| compound | case | functional | remark | quadrupole coupling C_Q of ⁷¹Ga [MHz] |
|---|---|---|---|---|
| amorphous InGaZnO4 of low density (5.53 g/cm³) | Ga atom (bonded to 4 O; 2.00 Å from the defect) at an O vacancy (charge +2; the missing O was bonded to 1 In, 1 Ga and 1 Zn; nearest metals Ga at 2.0 Å, Zn at 2.1 Å, In at 2.3 Å, Ga at 2.6 Å and Ga at 3.3 Å) | HSE06 on r2SCAN geometries | such values missed their lab check; a learned potential made the glass; includes a lasting rearrangement of the glass | -15.4 |